With r2SCAN+D4, we obtain for BaSrBiSbO6 (Cm) (remark: doubtful: the cell and its end members may not have kept one structure) a ΔH_mix relative to Ba2BiSbO6 (C2/m) and Sr2BiSbO6 (C2/m) of 8.414 meV per atom.